With r2SCAN+rVV10//rev-vdW-DF2, we obtain for CHCHCHCO adsorbed on the Rh (111) facet (remark: the same calculation in rev-vdW-DF2 missed its lab check; the slab's lower magnetic state isn't used) a formation energy (against CH4(g), H2O(g) and H2(g)) of 4.29 eV.

With r2SCAN+rVV10, we obtain for the etch step (*O)3SiBr + HCl(g) → (*O)3SiCl + HBr(g) (HCl replacing Br) on α-cristobalite SiO2(101) slab terminated by 4.9 single Si–OH groups per nm² of surface (A_cell = 1.63 nm²) a zero-point correction to the activation barrier (from the adsorbed state) of -0.08 eV, a zero-point correction to the transition-state energy (relative to the separated reactants) of -0.03 eV, a zero-point correction to the adsorption energy before reaction of 0.06 eV and a zero-point correction to the reaction energy (from the separated reactants to the separated products) of 0.00 eV.

With r2SCAN+rVV10, we obtain for a C atom (bonded to 2 H, C and Al; C-C 1.54 Å, C-Al 2.00 Å) of intact adsorbed AlEt3 on clean α-Al2O3(0001) slab (θ = 0.73 nm⁻²) (remark: at best metastable, as a reacted form is lower) a shortest bond length C-H of 1.09 Å, a longest bond length C-H of 1.10 Å and a height above the adsorbate-free surface's top heavy atom of 2.5 Å.

Calculations on a shorted capacitor of wurtzite AlN (0001) between Ir(111) electrodes (8 cation planes thick, fcc Ir strained to fit the film, abrupt single-domain model, at the interface that the polarization points away from) with r2SCAN+rVV10 (remark: not checked against measurements) yield a distance from the film's outermost cations to the electrode's first plane of 2.64 Å, a buckling of the electrode's first plane of 0.15 Å, a Bader charge of the nearer half of the electrode of 1.87 e/nm², a mean Bader charge of the film's outermost N of -1.99 e and a greatest height of the film's N beyond its outermost cations of 0.54 Å.

Calculations on nitrogen substituting for oxygen in amorphous indium zinc oxide with In:Zn = 1:1 (on O site, pre-defect bond distances to Zn/In/In = 1.96/2.02/2.14 Å) with HSE (remark: a learned potential made the glass; not checked against measurements, and a related check on crystals missed; one site in one model) yield a transition level above valence band (+1/-1) of 1.79 eV.

With HSE, we obtain for polar orthorhombic (Pca21) Hf0.75Zr0.25O2 with Sr on 3.12% of the cation sites and compensating vacancies on 1.56% of the O sites (stress-free, one quasi-random Hf23Zr8SrO63 cell, single domain, axis 1 the long one and 3 along the polarization as counted from fluorite) (remark: not checked against measurements) an elastic constant C44 of 92 GPa, an elastic constant C55 of 81 GPa and an elastic constant C66 of 119 GPa.

With r²SCAN, we obtain for an In atom (bonded to 6 O; 3.66 Å from the defect) at interstitial H (charge +1; as a hydroxyl; nearest metals In at 2.5 Å, In at 2.6 Å, In at 2.7 Å, In at 2.8 Å and In at 3.0 Å) in amorphous In2O3 (a-In2O3) (remark: not checked against measurements; a learned potential made the glass; without the cell's charged background, about 0.2 eV higher per unit of positive charge; with the core hole its sign may differ) an initial-state In 1s binding-energy shift (relative to its element's mean in the defect-free film) of 0.12 eV and an initial-state In 1s binding-energy shift (relative to the same atom without the defect) of 0.02 eV.

Calculations on La_Al at the (111) intrinsic stacking fault in Al (Fm-3m, #225) with r2SCAN (VASP) (remark: not checked against measurements) yield a segregation energy (on the site nearest the fault plane, negative if bound) of -0.482 eV.

Calculations on an O atom (bonded to 2 In and 1 Zn; 3.85 Å from the defect) at an O vacancy (charge +2; the missing O was bonded to 3 In and 1 Ga; nearest metals In at 2.1 Å, Ga at 2.3 Å, In at 2.5 Å, In at 3.0 Å and Ga at 3.3 Å) in amorphous InGaZnO4 (a-InGaZnO4) with r²SCAN (remark: such values missed their lab check; a learned potential made the glass; includes a lasting rearrangement of the glass) yield a quadrupole coupling C_Q of ¹⁷O of 5.36 MHz and a field-gradient asymmetry η of 0.65.

With r²SCAN, we obtain for a single H trapped at an O vacancy in amorphous Ga–Zn–O with an Ga:Zn cation ratio of 1:2 (q = +1, H–Ga = 1.71 and 1.74 Å, nearest O at 2.56 Å from H) (remark: a learned potential made the glass; this method's wavenumbers just missed their lab check) a highest harmonic wavenumber of H of 1557 cm-1 and a Bader charge of H of -0.47 e.

Calculations on the cleavage of the Si–O bond by aqueous F⁻ in the Si(OH)3-OSi(OSiH3)3 cluster model of SiO2 (microsolvated by 3 extra waters, 1 mol/L etchant, associative route) with LC-ωPBE-D3(BJ)/SMD//B3LYP-D4 (remark: this method missed its lab check) yield a Gibbs energy barrier at 25 °C (largest rise from the reactants or any minimum reached first) of 54.9 kJ/mol and a log10 of the Eyring rate per bond in s⁻¹ (25 °C, 1 mol/L of etchant) of 3.2.

Calculations on Pca2_1 HfO2 with 12.5 cat.% Al filling consecutive cation layers one by one along the a axis and compensating V_O on 3.12% of O sites (stress-free Hf28Al4O62 supercell, uniform polarization switching with interchange of the polar and nonpolar layers) with r²SCAN (remark: the same calculation in r2SCAN+rVV10 missed its lab check; real films switch at far lower fields) yield an intrinsic coercive field from the path's steepest slope (forward) of 9.5 MV/cm and an intrinsic coercive field from the path's steepest slope (backward) of 8.9 MV/cm.

Calculations on a rearranged form of bare β-Ga2O3(010), after replacing 5.1 O per nm² by S (1.37 nm² slab cell) with r2SCAN+rVV10 yield a mean Bader charge (added S bonded to 2 Ga) of -0.88 e and a mean S-Ga bond length (added S bonded to 2 Ga) of 2.216 Å.

Calculations on the transition state of the gas-phase ligand exchange CrO2Cl2 + AlH3 → CrH(O)2Cl + AlH2Cl (singlet path) with ωB97X-D3(BJ) yield a magnitude of the imaginary frequency of 113 cm-1 and a total Hirshfeld charge on the first reactant's atoms of 0.18 e.

With PBEsol on rescaled r2SCAN geometries, we obtain for a freestanding 0.44-nm-diameter nanowire oriented along the [111] direction of Ir (Fm-3m, #225) (longitudinal transport at 300 K, 7 atoms per period) (remark: not checked against measurements; gapped, so only thermal carriers conduct and the value is very unsure; another spin state competes) a ballistic conductance of 0.353 G₀, a ballistic conductance per cross-sectional area of 0.184 ×10¹⁵ S/m², a ratio to the bulk's ballistic conductance per area of 0.0956, a ratio to the bulk's conductivity (at the same constant relaxation time) of 0.0091 and a share of the ballistic conductance in the majority spin channel of 24 %.

Calculations on Ni substituting for W at the Σ9 (114)[1-10] symmetric tilt grain boundary in bcc W (GB doped with 1 Ni per 0.21 nm², tension along z (GB normal) at 0 K, εxx = εyy = 0, 34-site bicrystal, min. width 4.5 Å, inter-GB distance 13 Å, εzz referred to the undoped bicrystal length, σzz > 0 for tension) with GGA-PBEsol yield a normal stress (at 0% strain) of 11.6 GPa, a normal stress (at 3% strain) of 20.7 GPa, a normal stress (at 6% strain) of 27.6 GPa and a normal stress (at 9% strain) of 31.8 GPa.

With PBE0-D3(BJ)/SMD//B3LYP-D4 with no outer waters, we obtain for the aqueous equilibrium [Fe(CN)3(H2O)3]⁻ + CN⁻ ⇌ [Fe(CN)4(H2O)2]²⁻ + H2O (ligand, in any protonation state: cyanide) (remark: the same calculation in ωB97M-V/SMD missed its lab check; the method's mean absolute error on like measurements is 8.8 log units; a species may have a lower form) a log10 of the binding constant at 25 °C of 6.7.

With HSE06 on r2SCAN geometries, we obtain for a Zn atom (bonded to 5 O; to 4 O without the defect; 3.49 Å from the defect) at an O vacancy holding two H (charge +2; as one H on metal and a hydroxyl; the missing O was bonded to 3 In; nearest metals In at 2.1 Å, In at 2.2 Å, In at 2.9 Å, Zn at 3.5 Å and In at 3.6 Å) in indium zinc oxide (amorphous, 1 In per 5 Zn) (remark: such values missed their lab check; a learned potential made the glass) a quadrupole coupling C_Q of ⁶⁷Zn of 27.8 MHz.

Calculations on ordered Mg0.5Zn0.5Ag (Fm-3m, #225) with TASK (remark: not checked against measurements) yield a Fermi surface area summed over both spins of 34.3 Å⁻², a mean Fermi velocity of 15.2 ×10⁵ m/s and a density of states at the Fermi level of 0.235 states/(eV atom).

With r²SCAN, we obtain for an O atom (bonded to 3 In; 2.51 Å from the defect) at interstitial H (charge +1; as a hydroxyl; nearest metals In at 2.6 Å, In at 2.7 Å, Zn at 2.9 Å, In at 2.9 Å and In at 3.1 Å) in a-In–Ga–Zn–O with cation ratio In:Ga:Zn = 3:1:1 (remark: not checked against measurements; a learned potential made the glass; without the cell's charged background, about 0.2 eV higher per unit of positive charge; with the core hole its sign may differ) an initial-state O 1s binding-energy shift (relative to its element's mean in the defect-free film) of -0.17 eV and an initial-state O 1s binding-energy shift (relative to the same atom without the defect) of 0.11 eV.

With RPBE//r2SCAN+rVV10, we obtain for the reaction HI(g) → I(surface) + 1/2 H2(g) on initially bare Cu(111), after adsorbing 13.7 I per nm² (0.66 nm² cell) (remark: r2SCAN+rVV10 missed its lab check; a rebuilt layer, which a real surface needn't reach; r2SCAN+rVV10's magnetism here may be an artefact) a mean reaction energy (from zero up to this coverage) of -0.46 eV.

Calculations on an O atom (bonded to 4 In and 1 Zn; to 3 In and 1 Zn without the defect; 2.90 Å from the defect) at an O vacancy holding one H (charge -1; as H on metal; the missing O was bonded to 3 In and 1 Zn; nearest metals Zn at 1.8 Å, In at 1.8 Å, In at 2.2 Å, Zn at 2.9 Å and In at 3.2 Å) in amorphous In-Zn oxide (In:Zn = 2:1) with r²SCAN (remark: not checked against measurements; a learned potential made the glass; it may ionize in a larger cell; metals trap two of the electrons, and in HSE06 such forms are almost never as stable as charge +1; without the cell's charged background, about 0.2 eV higher per unit of positive charge; with the core hole its sign may differ) yield an initial-state O 1s binding-energy shift (relative to its element's mean in the defect-free film) of 0.19 eV and an initial-state O 1s binding-energy shift (relative to the same atom without the defect) of 0.06 eV.

With DD-r2SCAN, we obtain for Si-site P in HfSiO4 (I4_1/amd, #141) (spin-polarized, total moment 1 μB at charge state -4 and 0 μB at charge state -5) (remark: it has rearranged away from the named sites; one charge is never the lowest (negative U); an unsure charge correction; such values missed their lab check) a relaxation energy (charge -4, from the geometry of charge -5) of 2.01 eV and a relaxation energy (charge -5, from the geometry of charge -4) of 1.99 eV.

Calculations on the gas-phase reaction Y(OSiMe3)3 → Y(OSiMe3)2 + OSiMe3 with r2SCAN-D4//PBE0-D3(BJ) (remark: not checked against measurements) yield a bond dissociation enthalpy at 298 K of 510.3 kJ/mol.